Computed values

crystal  symmetry  case  theory  remark  result
GaAl2AsSb2  Cm  -  PET-OMat-S (machine-learned potential)  -  Θ_D (elastic) 291.6 K
monoclinic Al3N7Sc4  Cm, monoclinic  neutral vacancy on the aluminum sublattice (V_Al) (site 1 of 3), 42-atom host supercell  HSE06  doubtful: the moment doesn't fit the electron count, so bands are partly filled on this k-mesh  theoretical maximum bandgap in the neighbourhood of the Fermi energy 1.206 eV; theoretical gap between the highest occupied and lowest unoccupied levels 0.000 eV; M_tot per cell 2 μ_B; largest local spin magnetic moment μ_spin 0.373 μ_B
orthorhombic O4SnSr2 (110) surface  Cmce, orthorhombic  slab thickness = 5.2 Å  r²SCAN  -  electron affinity χ 1.94 eV
hexagonal Cu6MgZn6 (10-11) surface  P6/mmm, hexagonal  slab thickness = 7.6 Å  PBEsol  -  E_surf 1.44 J/m2
cubic Mo3Zn  Pm-3n, cubic  cadmium replacing zinc (Cd_Zn), 1-in-8 replacement  HSE12s  doubtful: the cell isn't fully relaxed  electronic density of states near the Fermi level (within about 0.4 eV) 0.427 states/eV per atom
monoclinic ordered CdPtSi0.25Ge0.75  Pm, monoclinic  -  PET-OMAD-S (machine-learned potential)  doubtful: it relaxed to a cell whose proportions differ from the given one's by over 8%  transverse elastic wave velocity in the polycrystal 1.531 km s⁻¹; Θ_D (elastic) 199.7 K
tetragonal ordered Na0.5Li0.5AlSe2  I-4, tetragonal  -  PBEsol  -  static dielectric constant ε_0 7.8
hexagonal AuGaN2Zr4  P-6m2, hexagonal  neutral vacancy on the gallium sublattice (V_Ga), supercell size: 32 atoms, reference: pure elements  PBEsol  -  formation energy E_f 3.02 eV
FeSi  Pm-3m  (110) surface, 13.5 Å film  MACE-MPA-0 (machine-learned potential)  -  E_surf 1.73 J/m2
tetragonal AuGe2LaPd  P4/nmm, tetragonal  -  HSE12  -  theoretical E_gap 0.00 eV
tetragonal AgAl7  P4/mmm, tetragonal  neutral silver on the aluminum site (Ag_Al) (site 3 of 4), 32-atom host supercell  r²SCAN+SOC  -  electronic density of states near the Fermi level (within about 0.4 eV) 0.350 states/eV per atom
tetragonal Ge2Hf2V  P4/mbm, tetragonal  -  r²SCAN  -  ΔE_f -0.64 eV per atom
tetragonal Ru5Sc4W (110) surface  P4/mmm, tetragonal  slab thickness = 8.9 Å  r²SCAN  -  electronic density of states near the Fermi level (within about 0.2 eV) 0.708 states/eV per atom
rhombohedral Cl6Cu2Sn  R3, rhombohedral  2D sheet, 2L  HISS  doubtful  electron affinity χ 4.51 eV
Sc4PdNi2Zn  R-3m  -  PET-OMat-S (machine-learned potential)  -  ΔE_f -0.55 eV per atom
SrCa3Ag3Pd  Pmm2  -  MACE-MPA-0 (machine-learned potential)  -  VRH shear modulus G 16.38 GPa; Hill-averaged Young's modulus 42.08 GPa; highest Gamma-point phonon wavenumber of the calculated cell 168.6 cm⁻¹; formation energy referenced to the P4/mmm phases of SrCa3Pd4 and SrCa3Ag4 2.157 meV/atom; ν_VRH 0.284; polycrystalline longitudinal sound velocity 3.264 km s⁻¹
La2Pd3Si3  Pmmn  Ag substituting for Pd (site 1 of 3), 1 in 12  r²SCAN  -  lattice parameter a 4.279 angstrom; b-axis length 4.283 angstrom; lattice constant c 17.38 angstrom; doped-site bond distance d_avg, averaged over the 4 nearest neighbours 2.572 angstrom; atomic volume change ΔΩ/Ω_0 0.565 %
KGaH  C2/m, #12  Rb incorporated on the K sublattice, site fraction 1/24  r²SCAN+D4  -  substitution energy E_sub 0.12 eV
monoclinic InIrO6Sr2  C2/m, monoclinic  -  HSE06  -  largest local spin magnetic moment μ_spin 1.079 μ_B
tetragonal SeTa2  P4/nmm, tetragonal  calcium replacing tantalum (Ca_Ta) (13-fold site), 1-in-16 replacement  rVV10  -  electronic density of states near the Fermi level (within about 0.4 eV) 0.470 states/eV per atom
rhombohedral ordered InP0.75As0.25  R3m, rhombohedral  -  HSE12  -  theoretical E_gap 1.26 eV
rhombohedral N4Sc5  R-3m, rhombohedral  -  r²SCAN  -  ΔE_f -1.96 eV per atom
monoclinic Co2O7P2 (010) surface  P21/c, monoclinic  slab thickness = 4.8 Å  r²SCAN  not the ground state  largest local spin magnetic moment μ_spin 2.612 μ_B
monoclinic CoInSe3Ti  P21/m, monoclinic  neutral native cobalt interstitial (Co_i), supercell size: 36 atoms, reference: pure elements  PET-OMat-S (machine-learned potential)  -  formation energy E_f 0.59 eV